DFT results

## Rh on Cu's site in amorphous Cu50Zr50, mean over sites
r²SCAN results
remark: not checked against measurements; a learned potential made the glass
substitutional energy with respect to bulk rhodium and bulk copper: -1.27 eV

## InGaZnO4 in the amorphous phase, In atom (bonded to 6 O at 2.07 to 2.42 Å), defect-free, quenched sample 1
r2SCAN with semicore states results
remark: such values missed their lab check, which had only other elements; a learned potential made the glass
C_Q(¹¹⁵In): 128 MHz

## isolated Cu adatom on W(110) whose top layer contains Al at a fraction of 1/4
r2SCAN+rVV10 results
remark: this method missed its lab check on metal adatoms; the added element's arrangement is assumed
adatom binding energy relative to the free atom (negative = bound): -3.858 eV

## the gas-phase dissociative electron attachment e⁻ + ZnMe(CH2tBu) → ZnMe + CH2tBu⁻
PBE0-D3(BJ)//ωB97X-D3(BJ) results
remark: not checked against measurements
E_th (thermochemical, 0 K): 2.92 eV

## reaction Ru(chd)(CO)3* → Ru(cyclo[CH2CHCHCHCHCH])(CO)3* + H* on Ru(0001) precovered with 5.0 O per nm², 1.59 nm² cell, chd: 1,3-cyclohexadiene
RPBE//rev-vdW-DF2 results
remark: the barrier may be too high, as the path starts above the reactants' lowest state
activation energy from the adsorbed reactant: 1.20 eV
E_a,app (from the gas-phase reactant): 0.93 eV

## amorphous indium zinc oxide with an atomic In:Zn ratio of 1:1, O atom (bonded to 2 In and 1 Zn; 3.73 Å from the defect) at an O vacancy holding one H (charge +1; as H on metal; the missing O was bonded to 4 In; nearest metals In at 2.1 Å, In at 2.2 Å, In at 2.2 Å, In at 2.4 Å and Zn at 3.5 Å)
r²SCAN results
remark: not checked against measurements; a learned potential made the glass; without the cell's charged background, about 0.2 eV higher per unit of positive charge; with the core hole its sign may differ
O 1s BE shift (initial state only) vs. mean O BE of the defect-free film: 0.02 eV
initial-state chemical shift of the O 1s XPS binding energy from the same atom's defect-free value: -0.03 eV

## gaseous GaF(NH2)⁺, singlet, cation of: amidofluorogallium
ωB97X-D3(BJ) results
zero-point vibrational energy: 0.738 eV
lowest normal-mode frequency (harmonic): 156 cm⁻¹
ω_max (harmonic): 3664 cm⁻¹

## silicon (100)-(2×1) with a single fluorine on each dimer atom, etch step (*Ge)SiF3 + F2(g) → *GeF + SiF4(g) (F2 breaking the last Si-Ge back bond; once the site has reacted with 2 F2; Ge in place of three of the site's Si neighbours), 1.18 nm² cell
HSE06-D3(BJ)//r2SCAN+rVV10 results
remark: not checked against measurements
adsorption energy before reaction (negative if bound): -0.04 eV
energy of reaction between the separated reactants and the separated products: -6.67 eV

## dissociative electron attachment to gas-phase IrO2Br yielding Br⁻ and IrO2
r2SCAN-D4//ωB97X-D3(BJ) results
remark: not checked against measurements
E_th (thermochemical, 0 K): 0.01 eV

## the Si adatom on Si-terminated C49 ZrSi2(021), ideal cut
r²SCAN results
remark: not checked against measurements; a lower path may exist; another, rearranged cut of this plane is lower; this ideal face wouldn't be stable in equilibrium
Vineyard pre-exponential factor of the jump rate across [100]: 31 THz
magnitude of the imaginary frequency at the saddle point, across [100]: 3.2 THz

## monoclinic HfO2, F(i)-N(O), charge -1, spin 1/2, on the O site with 3 Hf at a mean 2.08 Å, about C1 symmetry, nucleus: Hf with 7 O at 2.05 to 2.31 Å and 1 F at 2.20 Å, 4.19 Å from the atom with the most spin
r2SCAN on HSE06 geometries results
remark: this charge is never the stable one
N↑ − N↓ in the atom's Voronoi cell: 0.005 electrons

## ZrO2:Ca (Pca2₁, 3.12% cation-site substitution, 1.56% of O sites vacant for charge balance), (111) film at +1% biaxial strain, one quasi-random Zr31CaO63 cell, uniform polarization reversal with oxygen crossing the cation planes, through Pbcm
r²SCAN results
remark: not checked against measurements
transition-state energy for polarization switching, relative to the initial polar state: 147.4 meV per formula unit
energy of the switched state relative to the initial state, with the dopant sites unchanged: -0.6 meV per formula unit
spontaneous polarization P_s (half the switched charge along c): 68.3 μC cm⁻²

## 4H-SiC (No. 186), N(C)-Cl(C), 4H polytype, charge +2, on the C site with 4 Si at 1.88 to 1.90 Å, atom: Cl with 4 Si at 2.21 to 2.67 Å and 1 N at 2.74 Å, part of the defect
HSE06 ΔSCF on r2SCAN geometries results
remark: such values missed their lab check, which had only other elements
Cl 2p binding energy minus that of chlorine substituting for carbon in charge state +3: -0.74 eV

## a-SiO2 surface at a coverage of 4.1 OH/nm², band of the Hf-N stretch of N bonded to two C and Hf (mixed with the skeletal bend at N bonded to two C and Hf; rock of CH3 bonded to N; the 3rd highest in wavenumber of 3 such; one mode per cell) at the reacting site after the step O-H* + Hf(NEtMe)4 → O-Hf(NEtMe)3* + HNEtMe, 1.5 nm² cell
r2SCAN+rVV10 results
remark: such values missed their lab check in r2SCAN+rVV10; one small patch, and a learned potential made the glass; the product may have lower forms
vibrational frequency in the harmonic approximation: 497 cm⁻¹
harmonic vibrational frequency upon H-to-D isotopic substitution: 448 cm⁻¹

## free-standing (-111) slab of monoclinic (P21/c) ZrO2 with 2 cation layers, in-plane lattice relaxed, with areas as cut, bare
r2SCAN+rVV10 results
remark: not checked against measurements; the k-mesh can miss a band edge
ionisation energy (mean of both faces): 7.22 eV
electron affinity E_vac − E_C (avg. of both sides): 2.73 eV
theoretical bandgap (counting any surface states): 4.49 eV

## free-standing (100) slab of polar orthorhombic (Pca21) HfO2 with 6 cation layers, polar axis c, 1×2 cell, bare, doped with 2 Y for Hf and 1 O vacancy per 51 Å² cell, dopants in the second cation layer
PBEsol on r2SCAN+rVV10 geometries results
remark: the same calculation in r2SCAN+rVV10 missed its lab check; the doped film is only metastable with the dopants in the middle
yttrium segregation energy with respect to the slab center (negative values favor segregation): -0.185 eV per Y

## zinc-blende BP (F-43m), interstitial Na, charge +1, no free-carrier scattering
PBEsol (partly with r2SCAN force constants) + T-matrix and Boltzmann transport results
remark: the same calculation in r2SCAN missed its lab check on dopants that give free carriers
defect density required to reduce the lattice thermal conductivity by 10% at 300 K: 6.5e+18 cm^-3
defect density required to reduce the lattice thermal conductivity by 50% at 300 K: 9.5e+19 cm^-3

## Ta self-diffusion in bulk bcc Ta
r²SCAN results
remark: this method missed its lab check
Ta monovacancy formation energy: 3.07 eV
E^f_SIA (Ta): 4.92 eV

## amorphous Si3N4 surface with 4.3 NH2 nm⁻² and 4.3 NH nm⁻², WF6 adsorbed on a full inhibitor layer of acetylacetone (enol) (bound by Hacac + NH2* → C5H7O2* + NH3; 3.4 per nm²), less one molecule per cell,, 1.16 nm² cell
HSE06-D3(BJ)//r2SCAN+rVV10 results
remark: not checked against measurements; one patch of a glass that a learned potential made; the slab has a lower form
energy of molecular adsorption, with negative values meaning bound: -0.42 eV

## W adatom on free-standing single-layer hexagonal BN with a four-atom vacancy (one N plus its three nearest neighbours) and 6 O-substituted rim atoms
HSE06+rVV10 on r2SCAN+rVV10 geometries results
remark: not checked against measurements; assumes that the spin changes freely
penetration barrier through the sheet from the landing site: 1.31 eV

## the reaction Ti(N(CH3)2)2* → Ti(N(CH3)2)* + N(CH3)2* on Si/Ti-terminated Ti5Si3(0001)
harmonic transition-state theory on rev-vdW-DF2 results
remark: this method missed its lab check on barriers; the program warned about an electronic state
log₁₀ of the forward rate constant k_f (s⁻¹) at 200 °C: 5.4
log₁₀ of the forward rate constant k_f (s⁻¹) at 300 °C: 6.7
log₁₀ of the forward rate constant k_f (s⁻¹) at 400 °C: 7.6
log10 k_b (s⁻¹ per site, unit coverages) at 300 °C: 7.0

## diamond (C), B(C)-B(C), in its lowest form at each charge
HSE06 results
transition level ε(0/-1) measured from the VBM: 1.35 eV
dε(0/-1)/dP, referenced to the VBM: -3 meV/GPa
pressure coefficient of the energy separation from the (0/-1) level up to the CBM: 8 meV/GPa

## orthorhombic Si2N2O (No. 36), V(N) center, in its lowest form at each charge
r²SCAN results
remark: the same atoms are lower as another defect; the supercell may bias an open shell's anisotropy; not checked against measurements
algebraically smallest eigenvalue of P_ij, the elastic dipole tensor, in the 0 charge state (positive if the crystal expands): -14.2 eV
P_2 (q = 0), elastic dipole tensor eigenvalue with P_1 ≤ P_2 ≤ P_3 (positive for expansion): -0.2 eV
largest principal value of the elastic dipole tensor in charge state 0 (positive for lattice expansion): 3.6 eV

## P63mc phase of ZnO incorporating 1.2×10²¹ In atoms per cm³ in place of 2.78% of its Zn atoms, periodic array of neutral dopants, at the undoped r2SCAN lattice, no spin-orbit coupling
HSE06 on r2SCAN geometries results
remark: not checked against measurements
valence-band shift ΔE_v relative to the undoped crystal, aligned at the host cores: -0.024 eV
unfolded spectral weight of the valence band maximum: 95 %
proportion of the VBM wavefunction residing on In: 0.1 %
host-core-aligned shift of the conduction band minimum (CBM) with doping: -0.266 eV
Bloch spectral weight of the CB edge: 98 %
In character of the CBM: 6.0 %

## wurtzite LiI, 180° domain wall, (11-20) wall plane, the armchair inversion boundary, at -3% biaxial strain across the polar axis
r2SCAN+rVV10 results
remark: this method missed its lab check
expansion normal to the domain wall: 7 pm

## bixbyite In2O3, Cr(In) center, charge +1, spin 1, on the In site with 6 O at a mean 2.19 Å, about C2 symmetry, nucleus: In with 6 O at 2.11 to 2.26 Å, 3.83 Å from the atom with the most spin, mean of 2 alike
PBEsol on HSE06 geometries results
indium-115 quadrupole coupling constant eQV_zz/h: -148 MHz
N↑ − N↓ in the atom's Voronoi cell: 0.000 electrons

## gas-phase reaction Si(OMe)3(OiPr) → SiH(OMe)3 + Me2CO
transition-state theory on PBE0-D3(BJ) results
remark: not checked against measurements
log10(k∞/s⁻¹) at 200 °C: -18.7
log10(k∞/s⁻¹) at 300 °C: -13.1
log10(k∞/s⁻¹) at 400 °C: -9.1

## Ti(N(CH3)2)2Cl2* + AlI2* → Ti(N(CH3)2)2Cl* + AlClI2* on the Al-terminated Al3Ti(110) surface
harmonic transition-state theory on r2SCAN+rVV10//rev-vdW-DF2 results
remark: the same calculation in rev-vdW-DF2 missed its lab check on barriers; further bonds break past the saddle
lg(k_f/s⁻¹) at 200 °C, site-normalised, unit coverages: 7.2
lg(k_f/s⁻¹) at 300 °C, site-normalised, unit coverages: 8.2
lg(k_f/s⁻¹) at 400 °C, site-normalised, unit coverages: 8.9
log10 k_b (s⁻¹ per site, unit coverages) at 300 °C: 7.0

## rutile TiO2 with 2 Ti replaced by Al and 1 oxygen vacancy in a supercell of 8 formula units, lowest arrangement found, (100) film clamped to the lattice of RuO2, space group P1, the ideal rutile cell's axes, single domain at 0 K and fixed strain
GGA-PBEsol results
remark: the same calculation in r2SCAN+rVV10 missed its lab check; functionals give different space groups; the cell is polar, so this may be a frozen ferroelectric's response; undoped rutile TiO2 comes out much too soft
mean static relative permittivity: 41.8
static relative permittivity along the film normal: 32.4
static relative permittivity along the a axis: 32.4
static dielectric constant along b: 32.2
static dielectric constant along c: 60.9

## amorphous Al2O3 with 7.2 OH per nm², inhibitor layer of benzotriazole (bound by benzotriazole + OH* → C6H4N3* + H2O), 1.11 nm² cell
optB88-vdW//r2SCAN+rVV10 results
remark: r2SCAN+rVV10 missed its lab check on layers' densities and losses; one patch of a glass that a learned potential made; the slab has a lower form
incremental reaction energy per molecule from 0 to 0.9 molecules per nm²: -0.71 eV
incremental reaction energy per molecule from 0.9 to 1.8 molecules per nm²: -0.54 eV
incremental reaction energy per molecule from 1.8 to 2.7 molecules per nm²: -0.77 eV
incremental reaction energy per molecule from 2.7 to 3.6 molecules per nm²: -0.38 eV
incremental reaction energy per molecule from 3.6 to 4.5 molecules per nm²: 0.65 eV

## ferroelectric LiNbO3, P(O) center
r2SCAN with HSE06 band edges results
remark: a further charge may be stable; this method missed its lab check
highest stable charge state: 5 e
lower limit of the stable charge states: -1 e

## 2,3-dimethyl-1,3-butadiene adsorbed on bare Cu(111), coverage 1.14 per nm², intact
r2SCAN+rVV10 results
adsorption-induced deformation energy of the surface: 0.16 eV
molecular deformation energy on adsorption: 1.15 eV
interaction energy between the distorted adsorbate and distorted surface: -2.40 eV
nonlocal vdW term of the adsorption energy: -0.64 eV